Simulation summary

r2SCAN meta-GGA predicts that tetragonal La₂Rh₄P₃ (space group I4̄m2) has an average Bader volume per La atom of 19.4 Å^3, an average Bader volume per Rh atom of 18.7 Å^3 and an average Bader volume per P atom of 15.9 Å^3.